Simulation summary

HSE06 on r2SCAN geometries run on non-crystalline InGaZnO4, H atom (neighbours Ga at 1.56 Å (which has 3 O); nearest O at 2.45 and 2.49 Å) at an O vacancy holding two H (charge +1; as one H on metal and a hydroxyl; the missing O was bonded to 1 In and 2 Ga; nearest metals Ga at 2.0 Å, Ga at 2.2 Å, In at 2.3 Å, Zn at 2.9 Å and Zn at 3.0 Å) (remark: not checked against measurements; a learned potential made the glass; it may ionize in a larger cell; this form is never the stable one in HSE06) finished: isotropic ¹H hyperfine coupling = 24.8 MHz, principal ¹H hyperfine value (smallest in size) = 20.2 MHz, principal ¹H hyperfine value (middle in size) = 21.2 MHz, principal ¹H hyperfine value (largest in size) = 33.1 MHz